Computed values

tetragonal ordered Ta$_{0.8}$Nb$_{0.2}$Ir (P4/mmm) by PET-OMat-S (machine-learned potential) → formation energy per atom -0.58 eV atom⁻¹
tetragonal TiFePt$_2$ intermetallic (I4/mmm) by r²SCAN → formation energy per atom -0.78 eV atom⁻¹
tetragonal hafnium molybdenum antimonide HfMoSb (I4/mmm) by AM05+SOC (remark: doubtful: it includes the strain energy of another functional's geometry) → formation energy per atom -0.32 eV atom⁻¹
monoclinic Al$_2$Ga$_8$N$_4$As$_5$P (Pm) by r²SCAN → formation energy per atom -0.28 eV atom⁻¹
orthorhombic Au$_4$InBi intermetallic (Cmcm) by r²SCAN+SOC (remark: doubtful: it includes the strain energy of another functional's geometry) → formation energy per atom -0.01 eV atom⁻¹
monoclinic niobium rhenium tungsten selenide Nb$_2$ReWSe$_8$ (Cm) by PET-OMat-S (machine-learned potential) (remark: doubtful: it includes the strain energy of another functional's geometry) → formation energy per atom -0.67 eV atom⁻¹
cubic RhPdNiAl intermetallic (F$\bar{4}$3m) by TM (remark: doubtful: it includes the strain energy of another functional's geometry) → formation energy per atom -0.50 eV atom⁻¹
monoclinic Ag$_8$Al$_3$ intermetallic (C2/m) by PBEsol → formation energy per atom -0.10 eV atom⁻¹
cubic MgYNiCu intermetallic (F$\bar{4}$3m) by LDA (remark: doubtful: it includes the strain energy of another functional's geometry) → formation energy per atom -0.18 eV atom⁻¹
monoclinic Ni$_2$ZnSn$_3$Pb intermetallic (Cm) by PBEsol → formation energy per atom -0.13 eV atom⁻¹
rhombohedral radium rhodium fluoride RaRhF$_6$ (R$\bar{3}$m) by PBEsol → formation energy per atom -2.47 eV atom⁻¹
tetragonal Ir$_2$RhPt$_{12}$ intermetallic (I4/m) by vdW-DF (remark: doubtful: it includes the strain energy of another functional's geometry) → formation energy per atom 0.08 eV atom⁻¹
Mn2ZrGe2 (I4/mmm) by HSE06 (remark: doubtful: it includes the strain energy of another functional's geometry) → formation energy per atom -0.26 eV atom⁻¹
AgRh3Ni3Pt2 (Cm) by r²SCAN+rVV10 (remark: doubtful: it includes the strain energy of another functional's geometry) → formation energy per atom 0.07 eV atom⁻¹
orthorhombic zirconium titanium nickel silicide ZrTi$_2$Ni$_4$Si$_4$ (Immm) by BEEF-vdW (remark: doubtful: it includes the strain energy of another functional's geometry) → formation energy per atom -0.80 eV atom⁻¹
monoclinic TiHf$_3$N$_4$Se$_2$ (Cm) by r²SCAN → formation energy per atom -1.77 eV atom⁻¹